MoWTaSe$_{6}$ (Cm, monoclinic), 2D slab, 1 monolayer
functional: r2SCAN-L
remark: doubtful: it includes the strain energy of another functional's geometry
E$_{f}$: -0.70 eV/atom

Ir$_{5}$Mo (110) surface (C2/m, monoclinic), 10.4-Å-thick slab
functional: DFT-r2SCAN
N(E) within ~0.2 eV of E$_{F}$: 0.977 states/eV per atom

SnIr (P$\bar{3}$m1, trigonal), $\mathrm{Pb_{Ir}}$, 1/18 substitution
functional: DFT-HSE06
remark: doubtful
ΔE$_{sub}$: 1.85 eV

ceria (CeO2) (Fm-3m), C substituting for O, 2.5% C
functional: DFT-HSE06
calculated E$_{gap}$ (HOMO-LUMO): 1.504 eV
total spin magnetic moment of the cell: 2 Bohr magnetons
largest on-site spin moment: 0.726 Bohr magnetons

Zn$_{4}$IrSc$_{5}$ (110) surface (P4/mmm, tetragonal), 9.3-Å-thick slab
functional: DFT-HSE06
remark: doubtful: it includes the strain energy of another functional's geometry
γ$_{surf}$: 1.47 J m-2

NiRhSiGe$_{3}$ (Cm, monoclinic)
functional: MACE-MPA-0 (machine-learned potential)
atomic volume: 16.1 Å3/atom

Sc$_{2}$PAs (P4/mmm, tetragonal), $\mathrm{Sb_{As}}$, 1/8 substitution
functional: optB88-vdW
N(E) within ~0.4 eV of E$_{F}$: 0.139 states/eV per atom

RuSeTe (P213), (001) surface, 9.2 Å film
functional: DFT-HSE06
electron affinity: 4.01 eV

VCo (P6$_{3}$/mmc, hexagonal)
functional: DFT-PBEsol
unit-cell parameter a: 4.694 Å
unit-cell parameter c: 7.249 Å
ρ: 7.915 g/cm³
mean distance to the closest neighbouring atom: 2.371 Å
shortest interatomic distance: 2.239 Å

Y2Fe2Ga (P2/m)
functional: DFT-HSE06
atomic volume: 19.2 Å3/atom

mitrofanovite Pt$_{3}$Te$_{4}$, $\mathrm{Sc_{Pt}}$ (next to 3 Pt and 3 Te), 1/12 substitution
functional: DFT-r2SCAN
N(E) within ~0.4 eV of E$_{F}$: 0.379 states/eV per atom

Sn$_{5}$Cu$_{4}$Au$_{2}$Pd (P3m1, trigonal)
functional: r2SCAN+rVV10
N(E) within ~0.4 eV of E$_{F}$: 0.393 states/eV per atom